{"compound": "amorphous HfO₂ with 6.7 OH/nm²", "system": "reaction Hf(NMe2)4 → HfC8H24N4(H)* (in which the surface's O-H bond parts, with what it took from the surface in brackets; Hf(NMe2)4 = tetrakis(dimethylamido)hafnium) at a full inhibitor layer of isopropanol (bound by iPrOH + OH* → C3H7O* + H2O; 5.0 per nm²), less one molecule per cell,, A = 1.19 nm², P = 10 Pa", "method": "transition-state theory on r2SCAN+rVV10", "remark": "not checked against measurements; one patch of a glass that a learned potential made; the product can fall back, so it assumes a further step that takes 1 s; with estimated vibrations", "log10(net TOF / s⁻¹) at 150 °C, without competing reactions": -24.7, "log10(net TOF / s⁻¹) at 250 °C, without competing reactions": -24.0, "log10(net TOF / s⁻¹) at 350 °C, without competing reactions": -23.4}